DFT-PBEsol run on NbW3Se8, isolated sheet finished: calculated band gap = 0.00 eV
DFT-HSE06 run on ordered YTa0.5Nb0.5O4 (C2), -1.5% strain applied along the [001] axis finished: calculated band gap = 5.25 eV
WC run on CuTaCo2 (P4/mmm), at the lattice parameters of TiTaCo2 finished: calculated band gap = 0.00 eV
PBE0@PBE run on GeBiSbS4 (Cm) finished: calculated band gap = 0.82 eV